Simulation summary

| Crystal | Symmetry | System | Functional | Result |
|---|---|---|---|---|
| Sn₃ZrSe₈ | #10 | two-dimensional (2D) nanosheet, 1 monolayer | HSE06+D3 | cleaving energy 0.22 J m⁻² |
| AuAgS₂ | #12 | - | r²SCAN | lattice constant a 7.865 Å; unit cell dimension b 3.525 Å; c-axis lattice parameter 6.556 Å; crystallographic density D_x 7.273 g/cc; mean nearest-neighbor separation 2.389 Å; lattice parameter β (conventional cell) 112.0 degrees |